Simulation summary

clean NiAl(110) surface, surface Ni atom (bonded to H, 6 Al and 4 Ni, and to Si of the adsorbate; level with the adsorbate-free surface's top heavy atom) beside intact adsorbed SiH3, 1.08 nm⁻² coverage by PBEsol ΔSCF on r²SCAN+rVV10 geometries (remark: its lab check passed, but had no case like this) => core-level Ni 2p3/2 binding energy (from the Fermi level, calibrated to one measured line) 853.06 eV, core-level Ni 2p3/2 binding-energy shift (relative to the substrate's own line) 0.19 eV